Relaxed structures from a DFT study of an As vacancy near the interface of Al2O3 on In-terminated InAs(001)

They can include metastable forms and reference structures, such as a clean host or a free molecule. Learned potentials proposed many of the starting structures, and made any amorphous part.

A periodic cell (Al62As39H2In48O104, charge -1), relaxed in HSE06:
255
Lattice="12.2171 0 0 0 12.2171 0 -0.1269 -0.2775 28.9809" pbc="T T T"
In 3.301 5.485 0.032
In 2.694 0.182 0.325
In 6.331 8.785 0.509
In 11.955 9.017 0.546
In 6.159 3.049 0.648
In 8.957 6.164 0.612
In 9.304 11.797 0.653
As 1.41 4.221 1.47
As 4.463 7.355 1.65
As 1.471 10.584 1.794
As 10.752 1.353 1.903
As 4.418 1.499 1.862
As 7.436 10.625 2.002
As 10.633 7.442 2.14
As 7.557 4.607 2.17
In 3.019 8.983 3.238
In 2.89 3.023 3.348
In 0.081 5.815 3.289
In 9.167 2.937 3.406
In 5.896 6.073 3.511
In 9.059 9.084 3.469
In 0.036 12.075 3.455
In 5.916 12.174 3.453
As 1.521 7.464 4.824
As 1.535 1.404 4.929
As 7.566 1.42 4.907
As 10.721 4.423 4.912
As 7.485 7.595 4.949
As 4.467 10.513 4.887
As 10.636 10.604 4.948
As 4.421 4.468 4.964
In 9.071 6.01 6.326
In -0.02 2.865 6.446
In 12.181 8.996 6.382
In 6.031 2.942 6.452
In 2.971 6.029 6.517
In 6.022 9.103 6.518
In 3.018 12.064 6.466
In 9.079 12.118 6.492
As 7.598 4.491 7.905
As 10.595 7.499 7.867
As 1.447 10.555 7.947
As 4.523 1.396 7.994
As 10.622 1.44 7.986
As 1.447 4.43 7.96
As 4.554 7.518 8.026
As 7.567 10.596 8.048
In 9.509 3.403 9.447
In 11.707 5.58 9.352
In 2.921 2.889 9.515
In 6.103 5.951 9.526
In 2.968 9.032 9.493
In 9.09 8.951 9.494
In 12.147 12.112 9.481
In 6.132 0.006 9.588
As 1.317 7.287 10.692
As 7.791 1.681 10.946
As 4.529 4.377 10.993
As 10.627 10.539 10.954
As 4.498 10.64 11.036
As 1.218 1.57 11.089
As 7.758 7.29 11.102
In 2.874 5.943 12.336
In 0.047 8.927 12.272
In 9.128 -0.058 12.437
In 2.886 0.042 12.531
In 6.089 8.955 12.455
In 6.082 2.914 12.591
In 11.642 3.169 12.643
In 9.403 5.607 12.695
As 4.364 7.497 13.831
As 10.866 7.471 13.88
As 1.414 10.53 13.907
As 7.51 10.665 13.875
As 1.414 4.412 13.958
As 10.653 1.201 14.224
As 4.48 1.395 14.166
As 7.466 4.5 14.228
In 9.214 9.14 15.106
In 8.735 2.516 15.376
In 3.176 3.27 15.502
In 0.032 5.945 15.532
In 2.958 9.134 15.463
In 5.683 6.01 15.573
H 8.254 7.72 15.63
In 12.018 11.605 15.672
In 5.883 11.858 15.678
O 7.167 1.287 16.031
O 4.737 10.078 16.108
O 10.984 9.859 16.245
O 3.992 5.003 16.485
O 10.902 5.156 16.765
O 6.38 7.539 16.872
O 1.387 6.699 17.005
O 3.763 7.691 17.105
O 1.146 0.058 17.207
Al 5.155 8.746 17.194
O 2.388 2.594 17.331
O 8.275 9.81 17.25
O 8.909 2.632 17.424
O 1.736 9.621 17.463
Al 3.026 6.089 17.558
O 9.717 7.719 17.609
Al 7.937 8.073 17.558
Al 7.239 1.321 17.793
O 11.457 1.814 17.821
Al 9.796 5.947 17.765
Al 10.727 9.171 17.838
O 5.995 0.041 17.945
Al 0.919 1.672 17.917
O 8.164 5.316 17.867
Al 1.341 8.07 18.124
Al 1.835 11.137 18.362
O 8.65 0.44 18.46
Al 8.653 10.934 18.52
Al 8.205 3.748 18.573
O 5.656 9.594 18.61
Al 9.972 1.742 18.71
O 6.715 2.761 18.752
O 10.415 10.64 18.79
Al 2.933 3.125 18.949
O 2.618 4.866 18.945
O 11.995 8.44 18.902
O 3.397 11.471 18.916
Al 5.071 11.214 18.984
O 2.434 7.355 19.311
O 7.53 7.714 19.284
O 5.527 5.114 19.444
O 10.053 5.907 19.507
O 1.593 2.123 19.588
O 9.208 3.033 19.862
Al 6.389 6.495 19.891
O 0.764 11.527 19.861
O 8.018 10.213 19.951
O 4.222 2.636 20.085
Al 5.792 3.529 20.057
Al 11.173 11.503 20.137
Al 6.555 9.144 20.182
O 10.603 0.926 20.307
O 0.246 6.172 20.347
Al 1.955 5.694 20.412
O 5.271 7.8 20.372
O 11.545 3.386 20.499
Al 11.149 5.034 20.548
Al 3.565 7.906 20.547
Al 11.631 7.808 20.552
O 5.528 10.783 20.757
Al 9.089 6.598 20.866
Al 0.84 2.793 21.032
O 9.888 8.155 20.967
O 7.479 6.069 21.242
O 2.977 9.413 21.234
Al 1.526 -0.059 21.387
Al 10.093 2.385 21.364
Al 8.912 9.729 21.421
O 3.1 6.502 21.501
O 10.59 10.534 21.512
O 3.281 0.091 21.61
Al 4.222 1.645 21.638
O 6.692 3.578 21.583
O 1.719 4.226 21.57
O 5.919 1.084 21.659
O 10.131 5.511 21.888
O 7.346 8.804 21.929
Al 4.073 10.659 21.918
O 0.288 8.279 21.952
O 0.825 1.397 22.096
Al 6.588 11.732 22.23
O 8.764 1.669 22.345
O 8.264 11.161 22.346
O 0.839 10.933 22.436
Al 1.648 9.335 22.49
Al 7.071 2.169 22.609
Al 7.088 5.141 22.713
O 3.837 2.703 22.931
O 10.974 2.967 22.94
O 5.286 5.165 23
Al 4.039 6.404 22.963
Al 11.417 10.765 23.076
O 4.827 7.911 23.174
O 5.352 10.933 23.16
Al 8.974 0.194 23.441
Al 1.515 4.58 23.353
O 0.142 5.612 23.424
Al 6.536 8.154 23.378
O 10.847 0.21 23.492
O 8.46 4.338 23.522
Al 12.067 1.694 23.641
Al 10.456 4.955 23.596
O 3.007 10.405 23.593
O 7.153 0.577 23.786
Al 0.024 7.435 23.797
O 1.786 8.235 23.821
Al 4.795 3.729 23.917
O 2.856 5.574 24.047
O 7.238 6.622 23.959
O 6.346 2.848 24.182
O 11.496 9.385 24.162
O 1.082 3.134 24.261
O 10.484 6.734 24.287
Al 4.263 11.307 24.441
O 6.576 9.085 24.958
O 8.933 11.345 24.953
O 4.488 0.677 25.051
Al 8.338 3.63 25.124
Al 2.652 9.183 25.055
O 0.607 0.909 25.238
Al 6.495 1.284 25.33
O 10.072 4.154 25.337
O 4.5 4.503 25.549
Al 7.492 10.469 25.533
Al 3.444 5.967 25.731
Al 7.306 6.395 25.749
O 0.398 7.549 25.68
O 3.551 7.772 25.768
O 4.213 10.155 25.775
O 8.181 2.013 25.896
Al 1.313 2.46 25.867
Al 11.979 9.282 25.886
Al 10.436 6.892 26.012
O 1.428 10.169 25.993
Al 5.194 8.445 26.147
O 7.253 4.623 26.161
O 6.451 11.732 26.218
O 11.38 10.928 26.428
Al 0.673 11.791 26.418
O 5.797 6.848 26.476
O 8.734 7.088 26.485
Al 4.106 1.374 26.625
Al 9.696 11.18 26.557
O 5.639 2.235 26.695
O 2.762 2.351 26.725
Al 5.665 4.024 26.77
Al 10.921 4.04 26.857
O 10.716 8.435 26.89
O 8.431 9.958 26.924
O 0.208 3.151 27.021
O 11.42 5.724 27.034
O 2.324 5.684 27.073
Al 5.117 10.971 27.106
Al 0.77 6.62 27.153
Al 8.726 1.807 27.612
O 4.052 -0.041 27.748
O 9.459 0.206 27.723
Al 9.11 8.562 27.747
O 5.518 9.388 27.709
O 10.093 2.888 27.914
O 0.963 0.365 28
H 9.205 5.057 28.154
O 5.018 4.267 28.396
O 0.936 7.59 28.54
O 7.539 1.715 28.836
In 11.976 2.083 28.821
O 8.023 7.739 28.925
O 10.046 9.722 28.956

A periodic cell (Al62As39H2In48O104, charge -1), relaxed in HSE06:
255
Lattice="12.2171 0 0 0 12.2171 0 -0.1269 -0.2775 28.9809" pbc="T T T"
In 3.291 5.502 0.029
In 2.682 0.194 0.323
In 6.318 8.79 0.503
In 11.951 9.041 0.548
In 6.141 3.064 0.647
In 8.943 6.172 0.612
In 9.294 11.807 0.663
As 1.401 4.236 1.465
As 4.457 7.366 1.66
As 1.457 10.615 1.814
As 10.74 1.379 1.896
As 4.396 1.517 1.869
As 7.423 10.627 2.005
As 10.629 7.451 2.129
As 7.53 4.626 2.176
In 3.014 9 3.242
In 0.091 5.842 3.279
In 5.9 -0.034 3.444
In 2.866 3.04 3.356
In 9.144 2.952 3.39
In 5.878 6.086 3.538
In 9.047 9.076 3.461
In 0.029 12.133 3.465
As 1.521 7.478 4.831
As 7.546 1.441 4.899
As 10.718 4.436 4.886
As 4.455 10.534 4.891
As 10.629 10.622 4.91
As 1.49 1.472 4.979
As 4.366 4.5 4.989
As 7.507 7.574 4.972
In 9.155 6.021 6.348
In 5.98 2.957 6.424
In 12.181 9.036 6.355
In 9.059 12.098 6.441
In 12.181 2.989 6.512
In 6.025 9.103 6.495
In 2.999 12.104 6.454
In 2.901 6.031 6.585
As 7.561 4.529 7.888
As 10.629 7.563 7.865
As 1.46 10.572 7.932
As 4.493 1.427 8.002
As 10.643 1.396 7.965
As 4.564 7.525 8.008
As 7.542 10.623 8.026
As 1.321 4.55 8.125
In 8.818 2.713 9.264
In 2.893 2.94 9.523
In 9.051 8.965 9.467
In 3.066 9.123 9.472
In 12.155 12.061 9.521
In 6.014 -0.083 9.582
In 6.088 5.998 9.574
In 11.814 5.998 9.678
As 1.538 7.478 10.788
As 4.541 4.379 11.003
As 10.646 10.482 10.97
As 7.576 1.441 11.138
As 1.257 1.524 11.074
As 7.804 7.283 11.095
As 4.521 10.608 11.108
In 10.009 5.554 11.986
In 2.947 5.959 12.401
In 0.142 8.985 12.371
In 6.132 8.893 12.51
In 9.194 12.048 12.522
In 2.912 0.045 12.554
In 11.684 3.002 12.636
In 6.067 3.022 12.719
As 10.936 7.34 13.759
As 1.436 4.367 13.914
As 4.421 7.468 13.932
As 7.554 10.591 13.942
As 1.474 10.573 13.986
As 7.665 4.621 14.084
As 4.486 1.397 14.186
As 10.642 1.163 14.296
In 9.297 8.967 15.004
In 8.698 2.575 15.342
In 3.181 3.272 15.509
In 0.056 5.886 15.509
In 2.977 9.116 15.535
In 5.819 5.903 15.586
H 8.255 7.657 15.571
In 12.005 11.565 15.725
In 5.886 11.852 15.675
O 7.166 1.289 16
O 4.782 10.049 16.127
O 11.001 9.768 16.185
O 4.019 4.991 16.475
O 11.009 5.039 16.791
O 6.444 7.497 16.893
O 1.417 6.718 16.957
O 1.161 0.049 17.231
O 3.813 7.684 17.186
Al 5.224 8.71 17.2
O 2.382 2.604 17.335
O 8.897 2.597 17.407
O 8.526 9.668 17.377
Al 3.047 6.089 17.523
O 9.763 7.575 17.526
O 1.738 9.605 17.463
Al 8.004 7.951 17.596
Al 9.848 5.832 17.725
Al 7.256 1.32 17.762
O 11.458 1.791 17.825
O 8.186 5.262 17.767
Al 10.576 9.163 17.787
O 6.008 0.037 17.918
Al 0.921 1.669 17.922
Al 1.267 8.064 18.109
Al 1.852 11.117 18.375
O 8.643 0.423 18.458
Al 8.2 3.727 18.552
O 5.782 9.595 18.58
Al 8.7 10.927 18.566
Al 9.969 1.721 18.704
O 6.708 2.747 18.737
O 10.468 10.676 18.773
Al 2.924 3.153 18.949
O 2.618 4.899 18.933
O 11.915 8.44 18.86
O 3.432 11.404 18.905
Al 5.111 11.188 18.96
O 2.342 7.392 19.34
O 7.592 7.643 19.337
O 5.543 5.103 19.427
O 9.991 5.836 19.486
O 1.587 2.145 19.589
O 9.193 3.006 19.848
Al 6.356 6.49 19.924
O 0.794 11.529 19.878
Al 5.796 3.518 20.046
O 8.039 10.211 19.981
O 4.216 2.645 20.08
Al 11.202 11.504 20.137
Al 6.578 9.145 20.196
O 10.608 0.921 20.311
O 0.2 6.183 20.337
O 5.254 7.824 20.327
Al 1.922 5.733 20.39
O 11.522 3.396 20.51
Al 11.618 7.835 20.529
Al 3.538 7.922 20.52
Al 11.109 5.043 20.562
O 5.54 10.77 20.745
Al 9.031 6.618 20.801
O 9.878 8.154 20.947
Al 0.825 2.811 21.027
O 2.975 9.425 21.233
O 7.441 6.074 21.272
Al 1.529 -0.044 21.405
Al 10.083 2.38 21.357
Al 8.927 9.723 21.444
O 3.103 6.509 21.477
O 10.598 10.536 21.512
O 3.285 0.096 21.602
Al 4.222 1.65 21.629
O 6.681 3.575 21.583
O 1.698 4.253 21.556
O 5.917 1.08 21.655
O 10.081 5.539 21.882
O 0.281 8.3 21.934
O 7.347 8.797 21.937
Al 4.079 10.665 21.9
O 0.822 1.415 22.098
Al 6.595 11.734 22.233
O 8.754 1.664 22.341
O 8.267 11.15 22.371
Al 1.643 9.345 22.482
O 0.839 10.949 22.453
Al 7.063 2.171 22.609
Al 7.073 5.14 22.728
O 3.825 2.701 22.926
O 10.953 2.972 22.941
Al 4.027 6.408 22.947
O 5.269 5.165 22.999
Al 11.415 10.776 23.078
O 4.826 7.91 23.159
O 5.349 10.938 23.151
Al 1.486 4.602 23.337
Al 8.971 0.2 23.449
O 0.113 5.634 23.407
Al 6.531 8.15 23.386
O 10.841 0.217 23.496
O 8.445 4.337 23.529
Al 12.053 1.71 23.636
Al 10.42 4.984 23.584
O 3.005 10.407 23.59
O 7.147 0.582 23.789
Al 0.002 7.456 23.787
O 1.768 8.247 23.816
Al 4.778 3.731 23.912
O 2.834 5.588 24.032
O 7.221 6.62 23.983
O 6.328 2.852 24.182
O 11.482 9.392 24.16
O 1.066 3.158 24.255
O 10.463 6.755 24.289
Al 4.26 11.31 24.432
O 6.567 9.094 24.961
Al 2.644 9.193 25.045
O 8.926 11.359 24.968
O 4.48 0.679 25.05
Al 8.329 3.641 25.136
O 0.599 0.926 25.235
Al 6.483 1.293 25.33
O 10.057 4.179 25.341
O 4.483 4.52 25.543
Al 7.484 10.479 25.537
Al 3.412 5.974 25.715
O 0.382 7.558 25.678
Al 7.298 6.405 25.77
O 3.549 7.777 25.754
O 4.205 10.163 25.774
O 8.168 2.023 25.902
Al 1.303 2.48 25.857
Al 11.97 9.295 25.884
Al 10.43 6.906 26.015
O 1.419 10.181 25.987
O 7.238 4.63 26.17
Al 5.186 8.454 26.153
O 6.442 11.743 26.222
O 11.372 10.942 26.427
Al 0.665 11.805 26.41
O 5.803 6.872 26.513
O 8.73 7.095 26.502
Al 4.091 1.383 26.619
Al 9.688 11.188 26.569
O 5.623 2.246 26.695
O 2.751 2.365 26.716
Al 5.645 4.036 26.767
Al 10.911 4.057 26.855
O 10.708 8.452 26.892
O 8.418 9.966 26.932
O 0.2 3.169 27.016
O 11.408 5.74 27.047
O 2.306 5.7 27.071
Al 5.102 10.984 27.104
Al 0.756 6.64 27.157
Al 8.713 1.817 27.615
O 4.038 -0.028 27.748
O 9.445 0.216 27.734
O 5.5 9.404 27.715
Al 9.103 8.572 27.751
O 10.084 2.897 27.906
O 0.952 0.377 27.997
H 9.184 5.051 28.162
O 5 4.278 28.394
O 0.933 7.62 28.537
O 7.528 1.735 28.843
In 11.964 2.094 28.807
O 8.021 7.756 28.939
O 10.041 9.739 28.958

A periodic cell (Al62As39H2In48O104, charge -2, net moment 1 μB), relaxed in HSE06:
255
Lattice="12.2171 0 0 0 12.2171 0 -0.1269 -0.2775 28.9809" pbc="T T T"
In 3.299 5.486 0.027
In 2.683 0.178 0.324
In 6.321 8.797 0.527
In 8.952 6.157 0.616
In 11.956 9.002 0.558
In 6.154 3.061 0.674
In 9.327 11.783 0.667
As 1.406 4.228 1.467
As 4.459 7.353 1.653
As 1.464 10.584 1.799
As 10.757 1.356 1.905
As 4.404 1.499 1.86
As 7.435 10.632 2.001
As 10.625 7.434 2.143
As 7.558 4.614 2.185
In 3.011 8.979 3.25
In 0.071 5.81 3.308
In 9.164 2.931 3.418
In 2.877 3.024 3.353
In 5.89 6.077 3.529
In 9.053 9.077 3.48
In 0.031 12.076 3.47
In 5.905 12.177 3.457
As 1.513 7.461 4.832
As 1.519 1.418 4.94
As 7.555 1.419 4.907
As 10.713 4.419 4.925
As 4.461 10.513 4.888
As 10.632 10.595 4.946
As 4.403 4.47 4.963
As 7.49 7.587 4.962
In 9.074 6.006 6.368
In 12.162 8.983 6.4
In -0.027 2.879 6.486
In 6.019 2.95 6.453
In 2.948 6.015 6.538
In 6.019 9.098 6.522
In 3.005 12.07 6.468
In 9.08 12.115 6.49
As 7.599 4.459 7.915
As 10.628 7.463 7.906
As 1.445 10.551 7.945
As 4.518 1.393 7.992
As 10.589 1.447 7.992
As 1.399 4.472 8.008
As 4.542 7.522 8.025
As 7.558 10.6 8.044
In 2.91 2.908 9.492
In 6.103 5.944 9.505
In 9.096 8.946 9.467
In 2.979 9.051 9.513
In 12.129 12.115 9.459
In 6.109 -0.011 9.604
In 9.462 3.36 9.56
In 11.682 5.58 9.564
As 1.349 7.324 10.7
As 10.622 10.538 10.947
As 7.741 1.64 10.957
As 4.524 4.379 10.99
As 4.492 10.642 11.047
As 1.212 1.575 11.069
As 7.762 7.287 11.083
In 2.879 5.955 12.335
In 0.06 8.945 12.269
In 9.121 -0.066 12.434
In 6.094 8.947 12.446
In 2.88 0.055 12.524
In 6.071 2.912 12.593
In 11.633 3.197 12.599
In 9.473 5.577 12.617
As 4.376 7.492 13.84
As 10.872 7.47 13.863
As 1.415 10.546 13.911
As 7.516 10.648 13.88
As 1.416 4.414 13.951
As 10.655 1.214 14.207
As 4.476 1.393 14.173
As 7.493 4.51 14.194
In 9.23 9.128 15.091
In 8.734 2.522 15.36
In 2.967 9.142 15.443
In 3.174 3.27 15.496
In 0.032 5.948 15.523
In 5.708 5.995 15.559
H 8.27 7.713 15.655
In 12.012 11.62 15.663
In 5.893 11.852 15.666
O 7.172 1.287 16.028
O 4.736 10.078 16.116
O 10.988 9.862 16.241
O 4.004 4.996 16.482
O 10.914 5.168 16.779
O 6.375 7.535 16.873
O 1.393 6.691 17.007
O 3.752 7.691 17.129
O 1.145 0.068 17.21
Al 5.149 8.739 17.194
O 8.267 9.817 17.246
O 2.391 2.601 17.338
O 8.918 2.632 17.418
Al 3.033 6.077 17.541
Al 7.938 8.079 17.539
O 1.743 9.626 17.464
O 9.72 7.728 17.62
Al 7.25 1.32 17.787
O 11.47 1.835 17.837
Al 9.804 5.958 17.772
Al 10.739 9.173 17.831
O 6.011 0.038 17.949
Al 0.928 1.678 17.927
O 8.174 5.321 17.881
Al 1.359 8.07 18.117
Al 1.84 11.143 18.356
O 8.662 0.442 18.46
Al 8.655 10.934 18.514
Al 8.218 3.746 18.568
O 5.644 9.59 18.613
Al 9.979 1.745 18.709
O 6.73 2.759 18.751
O 10.419 10.639 18.787
Al 2.942 3.133 18.949
O 2.629 4.874 18.949
O 12.004 8.436 18.89
O 3.401 11.485 18.914
Al 5.073 11.215 18.979
O 2.42 7.364 19.336
O 7.527 7.724 19.27
O 5.535 5.112 19.442
O 10.067 5.915 19.516
O 1.607 2.133 19.604
O 9.226 3.042 19.862
Al 6.4 6.495 19.875
O 8.019 10.218 19.948
O 0.768 11.536 19.858
Al 5.804 3.528 20.049
O 4.236 2.635 20.076
Al 11.177 11.505 20.13
Al 6.559 9.142 20.171
O 10.608 0.927 20.308
Al 1.965 5.708 20.415
O 0.251 6.165 20.351
O 5.28 7.795 20.379
O 11.56 3.381 20.53
Al 11.632 7.801 20.532
Al 3.574 7.907 20.548
Al 11.156 5.028 20.552
O 5.531 10.785 20.756
Al 9.101 6.593 20.878
O 9.889 8.153 20.966
Al 0.867 2.809 21.053
O 7.488 6.062 21.228
O 2.986 9.418 21.227
Al 1.526 -0.045 21.383
Al 10.105 2.384 21.368
Al 8.917 9.728 21.412
O 3.116 6.505 21.507
O 10.59 10.539 21.504
O 3.283 0.096 21.602
Al 4.233 1.642 21.625
O 6.7 3.57 21.578
O 1.738 4.245 21.59
O 5.928 1.079 21.655
O 10.138 5.501 21.895
O 0.28 8.29 21.929
O 7.351 8.802 21.921
Al 4.073 10.666 21.915
O 0.829 1.407 22.109
Al 6.592 11.724 22.221
O 8.772 1.663 22.342
O 8.267 11.153 22.345
O 0.837 10.941 22.425
Al 1.638 9.339 22.458
Al 7.079 2.162 22.609
Al 7.093 5.126 22.695
O 3.842 2.697 22.915
O 10.97 2.976 22.966
O 5.297 5.152 23.006
Al 4.054 6.398 22.967
Al 11.417 10.768 23.066
O 4.833 7.908 23.192
O 5.356 10.93 23.158
Al 8.976 0.187 23.441
Al 1.551 4.609 23.383
O 0.161 5.623 23.438
Al 6.543 8.148 23.363
O 10.848 0.211 23.492
O 8.453 4.323 23.521
Al 10.473 4.945 23.601
O 3.003 10.423 23.584
Al 12.069 1.703 23.652
O 7.16 0.568 23.783
Al 0.027 7.446 23.803
O 1.775 8.253 23.792
Al 4.796 3.711 23.917
O 7.248 6.613 23.928
O 2.9 5.599 24.08
O 6.347 2.83 24.181
O 11.483 9.391 24.152
O 1.106 3.149 24.269
O 10.483 6.729 24.282
Al 4.262 11.317 24.432
O 4.488 0.684 25.041
O 6.578 9.062 24.956
Al 2.608 9.208 25.039
O 8.929 11.333 24.954
Al 8.335 3.626 25.127
O 0.585 0.93 25.247
Al 6.497 1.27 25.328
O 10.063 4.17 25.347
Al 7.487 10.455 25.526
O 4.489 4.425 25.553
Al 7.246 6.369 25.708
O 0.417 7.585 25.67
Al 3.593 6.013 25.768
O 3.486 7.832 25.78
O 4.215 10.171 25.763
O 8.185 2.01 25.898
Al 1.323 2.472 25.876
Al 11.953 9.285 25.881
Al 10.381 6.871 26.005
O 1.404 10.2 25.975
Al 5.144 8.463 26.091
O 7.229 4.612 26.157
O 6.447 11.718 26.209
O 5.624 6.77 26.292
O 11.359 10.926 26.438
Al 0.647 11.804 26.421
O 8.664 7.073 26.461
Al 4.108 1.344 26.633
Al 9.676 11.177 26.567
O 5.648 2.19 26.71
O 2.756 2.305 26.752
Al 5.657 3.968 26.771
O 10.667 8.423 26.849
Al 10.93 4.053 26.86
O 8.409 9.956 26.93
O 0.224 3.178 27.025
O 11.434 5.74 27.004
O 2.385 5.718 27.067
Al 0.803 6.633 27.117
Al 5.124 10.946 27.107
Al 8.73 1.813 27.619
O 9.435 0.2 27.732
Al 9.088 8.559 27.746
O 5.524 9.342 27.674
O 4.06 -0.072 27.754
O 10.108 2.884 27.904
O 0.945 0.365 28.005
H 9.237 5.083 28.143
O 5.024 4.262 28.391
O 0.927 7.604 28.51
O 7.541 1.76 28.837
In 11.994 2.104 28.834
O 7.995 7.722 28.906
O 10.042 9.702 28.945
